Calculated properties

A (11-20) slab of lutetium bismuth oxide (LuBiO3) in R3c (8.8 Å slab) was studied in HISS, where its ionization potential (IP) equals 6.97 eV.
A (11-20) slab of sodium gadolinium selenide (NaGdSe2) in R-3m (8.3 Å slab) was studied in HSEsol, where its ionization potential (IP) equals 5.33 eV.
Within SG4, a (11-20) slab of barium gold copper arsenide (Ba2AuCuAs2) in P-6m2 (6.6 Å slab) is found to have an ionization potential (IP) of 3.32 eV.
As measured, KBr (Fm-3m) has an ionisation energy of 8.37 eV (photoelectric threshold). Within PBEsol+D3(BJ), NaCl-type potassium bromide (001) (13.1 Å slab) is found to have an ionization potential (IP) of 5.75 eV.
A two-dimensional (2D) nanosheet of tin mercury selenide (SnHgSe2) in R3m (3-layer stack) was studied in hybrid DFT (HSE06) (remark: doubtful: the run may have ended in a false, metastable or unconverged electronic or spin state), where its ionization potential (IP) equals 4.48 eV.
A (010) slab of barium scandium gold selenide (BaScAuSe3) in P21/m (4.1 Å slab) was studied in DFT (PBEsol), where its ionization potential (IP) equals 5.27 eV.
Within DFT (PBEsol), a (001) slab of sodium gallium germanide (Na5GaGe2) in P21/m (8.1 Å slab) is found to have an ionization potential (IP) of 2.69 eV.
Within DFT (r2SCAN), a (11-20) slab of indium aluminum arsenide (InAl3As4) in P3m1 (10.2 Å slab) is found to have an ionization potential (IP) of 5.48 eV.
uranium dinitride (111) in Fm-3m (18.1 Å slab) was studied in mTASK, where its ionization potential (IP) equals 5.09 eV.
In4GaP4Sb (010) in Imm2 (8.4 Å slab) was studied in HISS+SOC, where its ionization potential (IP) equals 5.13 eV.
Within rVV10, a two-dimensional (2D) nanosheet of Mo2S2SeTe in C2/m (2-layer stack) is found to have an ionization potential (IP) of 5.60 eV.
Within SOGGA, a sheet of Hf2Ti2SnS10 in C2/m (2 layers) is found to have an ionization potential (IP) of 6.22 eV.
Within N12-SX, IrSbTe (001) in P213 (12.8 Å slab) is found to have an ionization potential (IP) of 4.92 eV.
Within vdW-DF3-opt2, intermetallic Ba2CdBi2 (100) in Cmc21 (10.0 Å slab) is found to have an ionization potential (IP) of 3.80 eV.
Within DFT (PBEsol), the (110) surface of K2NaRhF6 in Fm-3m (8.9 Å film) is found to have an ionization potential (IP) of 5.00 eV.
Within hybrid DFT (HSE06), the (101) surface of VO2 in I4/m (8.1 Å film) (remark: doubtful) is found to have an ionization potential (IP) of 6.03 eV.